Simulation summary

TiSi2 [Fddd], off-center O on Si's site, with a the shortest axis and c the longest / PBEsol (remark: not checked against measurements) / formation energy relative to the most stable O site in the extreme Ti-rich limit, where a native defect has zero formation energy 0.00 eV / formation energy relative to the most stable O site in the extreme Si-rich limit, where a native defect has zero formation energy 2.45 eV / formation energy above that of the most favorable O site, for chemical potentials at the middle of their allowed range 0.74 eV
Al3 Ni2 [P-3m1, trigonal], oxygen displaced off-center from the aluminum lattice site, Wyckoff position 1a of Al / r2SCAN (remark: not checked against measurements) / formation energy relative to the most stable O site in the extreme Ni-rich limit, where a native defect has zero formation energy 3.06 eV / formation energy relative to the most stable O site in the extreme Al-rich limit, where a native defect has zero formation energy 4.70 eV / formation energy above that of the most favorable O site, for chemical potentials at the middle of their allowed range 3.88 eV